Task: estimate the GGA-PBE result for Al substituting for Si (Al_{Si}) (next to 3 Mo, 5 Si and 2 W) in tungsten molybdenum silicide W2MoSi6 in C2/m, monoclinic (1 in 18).
Answer: electronic density of states near the Fermi level (within about 0.4 eV) 0.171 states/eV per atom

Q: What does GGA-PBEsol give for a neutral missing Hf atom (v_{Hf}) in Hf2Zr2C3N in R-3m, rhombohedral (32-atom cell)?
A: The electronic density of states near the Fermi level (within about 0.4 eV) is 0.209 states/eV per atom.

Task: estimate the GGA-PBEsol result for S substituting for P (S_{P}) in Ga2Al2N3P in P3m1, trigonal (1 in 4).
Answer: electronic density of states near the Fermi level (within about 0.4 eV) 0.106 states/eV per atom

Q: What does GGA-PBEsol give for ordered Mo0.75W0.25Si2 in Immm, orthorhombic?
A: The electronic density of states near the Fermi level (within about 0.4 eV) is 0.119 states/eV per atom, the Hill shear modulus is 191.8 GPa and the Hill-averaged Young's modulus is 447.2 GPa.

Task: estimate the DFT-LDA result for MoVSeTe3 in P3m1 (remark: doubtful: the average over energy may be far from the value at the Fermi level itself, and can even change the other way).
Answer: electronic density of states near the Fermi level (within about 0.4 eV) 0.414 states/eV per atom

Q: What does r²SCAN give for the sodium bismuth hydride NaBiH6 in R-3, rhombohedral (under -1.5% of biaxial strain in the (0001) plane)?
A: The electronic density of states near the Fermi level (within about 0.4 eV) is 0.049 states/eV per atom.

Q: What does r²SCAN+rVV10 give for Bi substituting for Se (Bi_{Se}) (next to 1 Pt and 2 Sn) in tin platinum selenide SnPtSe4 in P2/m, monoclinic (1 in 16)?
A: The electronic density of states near the Fermi level (within about 0.4 eV) is 0.226 states/eV per atom.

Task: estimate the r²SCAN+rVV10 result for Ge substituting for Si (Ge_{Si}) (site 4 of 4) in titanium tantalum silicide TiTaSi4 in Amm2, orthorhombic (12.5% Ge).
Answer: electronic density of states near the Fermi level (within about 0.4 eV) 0.405 states/eV per atom

Task: estimate the GGA-PBEsol result for Nb substituting for Ti (Nb_{Ti}) in ZrTiNO in R3m, rhombohedral (14.3% Nb).
Answer: electronic density of states near the Fermi level (within about 0.4 eV) 0.393 states/eV per atom

Task: estimate the DFT-LDA result for a neutral missing Pb atom (v_{Pb}) in AgPb intermetallic in Pm-3m, cubic (32-atom cell).
Answer: electronic density of states near the Fermi level (within about 0.4 eV) 0.367 states/eV per atom

Task: estimate the GGA-PBEsol result for a neutral C interstitial in EuGe2-type CaSi2 in P-3m1 (27-atom cell).
Answer: electronic density of states near the Fermi level (within about 0.4 eV) 0.226 states/eV per atom

Q: What does GGA-PBE give for CoCuInSb in Pmn21?
A: The electronic density of states near the Fermi level (within about 0.4 eV) is 0.617 states/eV per atom.